First-principles data

stepped Si(001)-(2×1) with nonrebonded SB steps, H-terminated except at the reaction site, reaction SiH2CH3* + H* → SiH2* + CH4(g) (elimination from an adsorbed fragment; the group's CH3 leaves with the other site's H) at two neighbouring atoms of a step's edge (Si-SiH2CH3 and Si-H), surface cell area 4.73 nm²
functional: r2SCAN+rVV10
remark: not checked against measurements
reaction energy to separated products at the most favourable site found: 0.94 eV

clean Pt(111), reaction Mo(NMe2)4 → C8H23MoN4* + H* (by C-H scission; Mo(NMe2)4 = tetrakis(dimethylamido)molybdenum), at a gas pressure of 10 Pa, in a 1.07 nm² simulation cell
functional: transition-state theory on r2SCAN+rVV10
remark: this method missed its lab check on sticking probabilities; assumes that the H is carried off; its electronic state is in doubt; with estimated vibrations
log10 of the net rate per site in s⁻¹ at 150 °C, ignoring competing reactions: 4.2
log10 of the net rate per site in s⁻¹ at 250 °C, ignoring competing reactions: 4.1
log10 of the net rate per site in s⁻¹ at 350 °C, ignoring competing reactions: 4.1
log10 of the net rate per site in s⁻¹ at 450 °C, ignoring competing reactions: 4.1

cleavage of the NH2CH2CH2NH–H bond in gas-phase H2NCH2CH2NH2, parent molecule: ethylenediamine
functional: ωB97M-V//ωB97X-D3(BJ)
remark: not checked against measurements
BDE at 0 K: 4.18 eV

S vacancy in the interfacial region of the h-BN/ML-MoS2 stack, interface 2, 1.5 Å into the single-layer MoS2, bonded to 3 Mo
functional: r2SCAN+rVV10
remark: one site in one model; includes a wider rearrangement of the stack; not converged with the cell's size; a broken-symmetry spin state; the same calculation in HSE06 missed its lab check
0/-1 transition energy above the valence-band top of single-layer MoS2: 1.36 eV

Gd- and Nb-codoped o-HfO2 (Pca2₁), Gd at 12.5% and Nb at 12.5% of the cation sublattice, zero stress, one Hf24Gd4Nb4O64 special quasirandom structure (SQS)
functional: GGA-PBEsol
remark: not checked against measurements
Hill average of the bulk modulus, KH: 195 GPa
modulus of rigidity (Hill average): 100 GPa

threefold-coordinated Si atom bonded to two Si and one O, close to the SiO2/Si(001) interface, 1.2 Å into the Si from interface 1, total charge -1, reaction: Si-H → H in one of that atom's back bonds
functional: HSE06
remark: one path at one site in one model; a carrier stays in the bands, so the reacting atoms have another charge; this method missed its lab check
forward energy barrier: 2.08 eV
activation energy for the reverse reaction, Ea,r: 0.12 eV
ΔE_rxn: 1.96 eV

hafnium orthosilicate [I4_1/amd], vacancy–H defect pair (V_Hf–H_i), charge -1, C1 symmetry, local vibrational mode: the highest of 3 found about its light atoms, mainly a stretch of O-H
functional: HSE06 at r2SCAN's lattice
remark: further local modes may be missing
harm. freq.: 3595 cm^-1

amorphous-phase InGaZnO4, O atom (neighbours Ga at 1.84 Å (which has 5 O), Ga at 1.85 Å (4 O), Zn at 1.91 Å (4 O)), sample 7, generated by quenching, no defect introduced
functional: LAK ΔSCF on r2SCAN geometries
remark: not checked against measurements; a learned potential made the glass
O 1s core-level shift (CLS) from the mean O binding energy in the pristine film: 0.70 eV

aqueous cleavage of the Si-O bond of SiF-O at a corner of the cage Si4O6, whose other corners bear H (a cluster model of SiO2) by H3PO4, 3 added explicit waters, c(etchant) = 1 mol/L, along the associative path
functional: r2SCAN-D4/SMD//B3LYP-D4
remark: this method missed its lab check
Gibbs energy change ΔG for forming the prereaction complex from the separated reactants at 25 °C: 27.0 kJ/mol
Gibbs free energy of the first transition state (Si-O bond formation) relative to the separated reactants at 25 °C: 32.5 kJ/mol
ΔG for forming the first intermediate, an adduct, from the separate reactants at 25 °C: 17.5 kJ/mol
ΔG(separated reactants → transition state 2) for forming the Si–O bond at 25 °C: 27.7 kJ/mol
Gibbs free energy change from the separated reactants to the second intermediate, an adduct, at 25 °C: 5.1 kJ/mol
Gibbs energy of the third reaction intermediate (adduct) minus the summed Gibbs energies of the individual reactants at 25 °C: 15.4 kJ/mol

TaSi2 film grown by thermal ALD from sequential Ta(CH3O)5 and SiH2I2 exposures, in that order, on Si-terminated TaSi2(10-12), doses: 10 Pa for 2 s then 100 Pa for 10 s, with 5 s purges
functional: a mean-field microkinetic model on RPBE//rev-vdW-DF2 (worse than guessing on published processes)
remark: this model missed its lab check; growth from the precursor alone may be false; the model has no sink for the precursor's carbon, so any that stays limits growth; saturation is unsure, as dense layers rebuild the surface; no growth of TaSi2; that may be false, as this functional puts deposition too far uphill
net per-cycle Si growth at 400 °C: 0.00 atoms/nm²
net per-cycle Ta growth at 400 °C: 0.00 atoms/nm²

isolated neutral Pt–Hg atom pair, most stable electronic state found, E = 0 for the dissociated atoms
functional: scalar-relativistic ωB97M-V
remark: not checked against measurements
energy relative to the separated atoms at R = 0.45 Å: 8152.0 eV
energy relative to the separated atoms at R = 0.5 Å: 5651.3 eV
energy relative to the separated atoms at R = 0.6 Å: 2935.6 eV
energy relative to the separated atoms at R = 0.7 Å: 1643.4 eV
energy relative to the separated atoms at R = 0.8 Å: 959.9 eV
energy relative to the separated atoms at R = 0.9 Å: 579.9 eV

gas-phase reaction HfCpCl3 + HOSiH2OSiH2OH → Hf(OSiH2OSiH2OH)CpCl2 + HCl, second reactant: a molecular model of a pair of neighbouring silanols; surface modeled: silica
functional: r2SCAN-D4//ωB97X-D3(BJ)
remark: not checked against measurements
H(products) − H(reactants) at 298 K: -17.0 kJ/mol